When Hg on a lattice site (HgGe) in diamond-cubic germanium (space group Fd-3m) (at the measured lattice, charge -1, spin 1/2, about Cs symmetry, nucleus: Hg with 4 Ge at 2.50 to 2.59 Å, part of the defect, 2.59 Å from the atom with the most spin) is calculated with r²SCAN on HSE06 geometries (remark: probably depends on the cell's size; sensitive to the k-mesh; the isotropic part lacks core polarization), the ¹⁹⁹Hg isotropic hyperfine parameter a is -321 MHz and the anisotropic ¹⁹⁹Hg hyperfine constant b (A∥ = a + 2b) is 106 MHz.